Simulation summary

formula & symmetry & case & theory & remark & result \\
\hline
Bi1 La1 Na2 S4 & P2/m & +1.5% uniaxial deformation along [100] & HSE06 & - & theoretical smallest direct gap 2.858 eV \\
Nb3 W1 & Fm-3m & - & r2SCAN+SOC & - & density of states within about 0.2 eV of the Fermi level 1.077 states/eV per atom; mean Fermi velocity 5.890 10⁵ m/s \\
delafossite PdCoO2 & R-3m & - & PBEsol & - & lowest optical phonon at the zone centre (negative if imaginary) 161.1 cm⁻¹ \\
Ba3SeO6 & R-3 & - & PBEsol & - & static permittivity 19 \\
N2 Y3 & R-3m & - & vdW-DF3-opt1 & - & density of states within about 0.2 eV of the Fermi level 0.648 states/eV per atom \\
H1 Mg1 P1 Ra1 & P3m1 & under biaxial strain of +1% in the (0001) plane, other dimensions fixed & PET-MAD-S 1.6+D3(BJ) (machine-learned potential) & without LO-TO splitting & top optical phonon 1033 cm⁻¹ \\
As1 Bi3 In4 & P-43m & - & optB88-vdW & without LO-TO splitting & top optical phonon 168 cm⁻¹ \\
CuAl2-type iron digermanide & - & under biaxial strain of +0.8% in the (110) plane & SevenNet-0 (machine-learned potential) & - & volume 15 Å³ per atom \\
ordered Y2As0.5Sb0.5Bi & P2/m & - & r2SCAN & - & density of states within about 0.2 eV of the Fermi level 0.114 states/eV per atom \\
Au1 Cu1 Sn1 Zr1 & F-43m & - & HSE06 & without LO-TO splitting & top optical phonon 141 cm⁻¹ \\
K2NiF4-type rubidium tetrafluorozincate & - & - & HSE06 & - & volume 17 Å³ per atom \\
Ag1 Al2 Cu2 Pt3 & Fmmm & - & r2SCAN & doubtful: the cell and its end members may not have kept one structure & energy of mixing from Pt2CuAl and Ag2CuAl in the P4/mmm structure -2.410 meV/atom \\